r2SCAN+rVV10 run on white tin (tin), (301) surface (remark: perhaps lowered by a distortion) finished: surface formation energy = 0.68 J/m^2 [measured: Sn (I41/amd): mean surface energy = 0.68 J/m² (polycrystal)]
r2SCAN+rVV10 run on Mg2CdSe3(10-10) in P63mc finished: surface formation energy = 0.53 J/m^2
r²SCAN run on SiTeS in C2/m, (101) surface finished: surface formation energy = 0.02 J/m^2
r²SCAN run on La2Mn3ZnGe4 in P42/mcm, (001) surface finished: surface formation energy = 1.13 J/m^2
r²SCAN run on Nb3Ni3Ga2(001) in Cmcm, spin polarization neglected finished: surface formation energy = 2.09 J/m^2
r²SCAN run on YMgAl(11-20) in P-62m finished: surface formation energy = 1.23 J/m^2
r²SCAN run on La2AuP2O in C2/m, (001) surface finished: surface formation energy = 1.00 J/m^2
r2SCAN+rVV10 run on ScAsS in Pnma, (210) surface finished: surface formation energy = 0.82 J/m^2
r2SCAN+D4 run on Au2Sb3 in R-3m, (0001) surface finished: surface formation energy = 0.55 J/m^2
r²SCAN run on YTaRu2 in Fm-3m, (110) surface finished: surface formation energy = 1.88 J/m^2
r²SCAN run on Co2Al5(10-10) in P63/mmc, spin polarization neglected finished: surface formation energy = 1.76 J/m^2
r2SCAN+rVV10 run on Ga11CrSe30(010) in P1 finished: surface formation energy = 0.15 J/m^2
r2SCAN+rVV10 run on Ba3SiS5(021) in Pnma finished: surface formation energy = 0.61 J/m^2
r²SCAN run on SrAu2Zn9(110) in I41/amd finished: surface formation energy = 1.00 J/m^2
r2SCAN+rVV10 run on InGeTe3(0001) in P-31m finished: surface formation energy = 0.14 J/m^2
r²SCAN run on hexagonal copper(II) selenide(0001) finished: surface formation energy = 0.33 J/m^2
r²SCAN run on LaPd(101) in Cmcm finished: surface formation energy = 0.88 J/m^2
r²SCAN run on CoGa2Al6(0001) in P-62m, spin polarization neglected finished: surface formation energy = 0.92 J/m^2
r²SCAN run on Zr3Ni4Ge4(015) in Immm, spin polarization neglected finished: surface formation energy = 1.81 J/m^2
r2SCAN+rVV10 run on α-titanium(0001) in P63/mmc finished: surface formation energy = 2.41 J/m^2 [measured: Ti (P63/mmc): mean surface energy = 1.7 J/m²]
r²SCAN run on HfGe11N16 in Pm, (10-2) surface (remark: may be polar) finished: surface formation energy = 1.58 J/m^2
r2SCAN+rVV10 run on Ga3V(NO2)4(NO3)16(111) in C2 (remark: perhaps lowered by a distortion) finished: surface formation energy = 0.25 J/m^2
r²SCAN run on chalcopyrite lithium indium diselenide(211) in I-42d finished: surface formation energy = 0.58 J/m^2
r²SCAN run on Nb2Fe3Al(20-23) in P63/mmc finished: surface formation energy = 2.69 J/m^2